Calculated properties

Formula; System; Theory; Remark; Result
first transition state in the aqueous oxidation of the Si-Ge bond of Si(GeH3)(OH)2-GeH3 (a cluster model of SiGe) by HO2⁻; "4 further explicit waters, etchant at 1 mol/L, multistep oxidation; at this point: Si-O forms"; ωB97M-V/SMD//B3LYP-D4; -; "Wiberg bond index of the Si–Ge bond to the leaving group 0.91; q_IAO(central Si) 1.15 e; IAO atomic charge on the departing Ge atom 0.16 e; Si-O Wiberg bond order (forming bond) 0.19"
the intermediate in the aqueous oxidation of the Si-Ge bond of Si(OH)3-GeH3 (a cluster model of SiGe) by peracetic acid with HF; "3 further explicit waters, etchant at 1 mol/L, its parts already together, multistep oxidation; at this point: adduct"; ωB97M-V/SMD//B3LYP-D4; -; "Wiberg bond index of the Si–Ge bond to the leaving group 0.81; q_IAO(central Si) 1.57 e; IAO atomic charge on the departing Ge atom 0.10 e"
aqueous Si(GeH3)(SiH3)(OH)-GeH3; before any attack on the bond shown by the dash; ωB97M-V/SMD//B3LYP-D4; -; "Wiberg bond index of the Si–Ge bond to the leaving group 0.94; q_IAO(central Si) 0.59 e; IAO atomic charge on the departing Ge atom 0.19 e; HOMO level -9.068 eV; E(LUMO) (may correspond to a diffuse state) 0.810 eV"
first saddle point along the reaction coordinate for Si–Ge cleavage by OH⁻ in water (SiGe modeled as a Si(GeH3)(OH)2-GeH3 cluster); "2 further explicit waters, etchant at 1 mol/L, associative path; at this point: Si-O forms"; ωB97M-V/SMD//B3LYP-D4; -; "Wiberg bond index of the Si–Ge bond to the leaving group 0.91; q_IAO(central Si) 1.16 e; IAO atomic charge on the departing Ge atom 0.17 e; Si-O Wiberg bond order (forming bond) 0.14"
first transition state in the aqueous cleavage of the Si-Ge bond of Si(GeH3)2(OH)-GeH3 (a cluster model of SiGe) by F⁻ with NH4⁺; "3 further explicit waters, etchant at 1 mol/L, its parts already together, associative path; at this point: Si-F forms"; ωB97M-V/SMD//B3LYP-D4; the vibrations don't confirm a saddle; "Wiberg bond index of the Si–Ge bond to the leaving group 0.95; q_IAO(central Si) 0.62 e; IAO atomic charge on the departing Ge atom 0.20 e; Si-F Wiberg bond order (forming bond) 0.12"
the second transition state in the aqueous cleavage of the Si-Ge bond of Si(GeH3)2(OH)-GeH3 (a cluster model of SiGe) by HF with H3O⁺; "3 further explicit waters, etchant at 1 mol/L, its parts already together, associative path; at this point: Si-Ge breaks and H transfer"; ωB97M-V/SMD//B3LYP-D4; -; "Wiberg bond index of the Si–Ge bond to the leaving group 0.21; q_IAO(central Si) 1.10 e; IAO atomic charge on the departing Ge atom -0.28 e"